| Compound | Method | Nearest-neighbour distance to Ir at the foot of the step [angstrom] | QTAIM charge at the foot of the step [e] | Hirshfeld local magnetic moment magnitude at the bottom of the step [μB] |
|---|---|---|---|---|
| isolated Zr adatom at the A-type step (square microfacet) of Ir(111) | r2SCAN+rVV10 | 2.60 | 1.65 | 0.00 |